Crystal  Symmetry  System  expt.  Functional  Result
tetragonal In2Pd2Sr  I4/mmm, No. 139  wavelength: 633, thickness: 10  -  DFT-PBEsol  C* (CIE L*C*h) 27; fraction of incident solar radiation absorbed by a flat surface 32 %; daylight transmittance at a film thickness of 10 nm 53 %; photon-energy span of the hyperbolic band 0.00 eV; reflectance contrast between polarisations at 633 nm 6 points
tetragonal Pd2NdAs2  I4/mmm, No. 139  -  -  r2SCAN+rVV10  average volume per atom 18.9 Å^3/atom
monoclinic ZnCd2Te3  C2, No. 5  -  -  r2SCAN+rVV10  density 5.77 g/cm³; energy relative to competing phases 6 meV atom⁻¹; cohesive energy 2.49 eV atom⁻¹
FeGeO3  P-1  -  -  DFT (r2SCAN)  conduction-band effective mass 6.50 m0
triclinic In2Tl3Cl7  P1, No. 1  -  -  optB86b-vdW  average volume per atom 30.2 Å^3/atom
orthorhombic RuNa2ONCl5  Pmn2_1, No. 31  -  -  hybrid DFT (HSE06)  theoretical E_gap 3.42 eV
monoclinic W2ScLuN6  Cm, No. 8  -  -  r2SCAN+rVV10  average volume per atom 11.3 Å^3/atom
orthorhombic BeFe2Mn2B4  Immm, No. 71  -  -  DFT (r2SCAN)  average volume per atom 8.6 Å^3/atom
monoclinic Ag3IBr2Cl2  C2/m, No. 12  -  -  r2SCAN+D4  formation energy -0.44 eV atom⁻¹
cubic lithium orthoniobate (Li3NbO4)  I-43m, No. 217  -  -  DFT (r2SCAN)  theoretical lowest direct bandgap 4.48 eV
hexagonal NaSb3F10  P6_3, No. 173  -  density 4.23 g/cm³ (measured density)  rev-vdW-DF2  density 4.29 g/cm³; energy relative to competing phases -2 meV atom⁻¹
rhombohedral AlZnSbS  R3m, No. 160  -  -  r2SCAN+rVV10  theoretical E_P at the smallest direct gap 0.22 eV
orthorhombic CdLuCsTe2Se  Cmcm, No. 63  -  -  r2SCAN+rVV10  average volume per atom 33.7 Å^3/atom
orthorhombic ZnMgK2P2  Pmmn, No. 59  -  -  hybrid DFT (HSE06)  theoretical lowest direct bandgap 1.61 eV; density 2.43 g/cm³; energy relative to competing phases 88 meV atom⁻¹
cubic Ru2TaTb  Fm-3m, No. 225  temperature: 300, doping: 20  -  a constant relaxation time in r2SCAN with spin-orbit coupling  S (n-type, 10²⁰ cm⁻³, 300 K, constant τ) -6 uV/K; S (p-type, 10²⁰ cm⁻³, 300 K, constant τ) -2 uV/K
trigonal Cd2LiBrCl4  P3m1, No. 156  -  -  DFT (r2SCAN)  ε_inf 3.14